Simulation summary

B1 N1 in #186 (wurtzite phase, under pure shear stress on the (0001) plane in the [2-1-10] direction) was studied in r2SCAN, where its stored elastic energy under 21% shear deformation equals 265.9 meV/atom, its stored elastic energy under 24.5% shear deformation equals 352.9 meV/atom, its stored elastic energy under 28% shear deformation equals 448.0 meV/atom and its stored elastic energy under 28.4% shear deformation equals 460.7 meV/atom. Within r2SCAN, Ag in #225 ((110)[001] shear loading, all other σij = 0) (remark: past the first instability in r2SCAN) is found to have a stored elastic energy under 17.5% shear deformation of 65.5 meV/atom, a stored elastic energy under 21% shear deformation of 89.2 meV/atom, a stored elastic energy under 23% shear deformation of 102.5 meV/atom, a stored elastic energy under 24.5% shear deformation of 112.5 meV/atom, a stored elastic energy under 26.2% shear deformation of 123.5 meV/atom and a stored elastic energy under 28% shear deformation of 133.9 meV/atom. Ge1 Te1 in #160 (polar rhombohedral, (01-1-1) plane sheared in the [10-11] direction, all other stresses relaxed to zero) was studied in r2SCAN, where its stored elastic energy under 1.4% shear deformation equals 0.4 meV/atom, its stored elastic energy under 2.4% shear deformation equals 1.2 meV/atom, its stored elastic energy under 3% shear deformation equals 1.9 meV/atom, its stored elastic energy under 3.5% shear deformation equals 2.6 meV/atom and its stored elastic energy under 3.9% shear deformation equals 3.3 meV/atom. S2 W1 in #194 (2H, (0001)[1-100] shear, all other stress components relaxed) was studied in r2SCAN+rVV10, where its stored elastic energy under 1.4% shear deformation equals 0.2 meV/atom, its stored elastic energy under 2.4% shear deformation equals 0.5 meV/atom, its stored elastic energy under 3% shear deformation equals 0.8 meV/atom, its stored elastic energy under 3.5% shear deformation equals 1.0 meV/atom, its stored elastic energy under 4.4% shear deformation equals 1.6 meV/atom and its stored elastic energy under 5.2% shear deformation equals 2.1 meV/atom.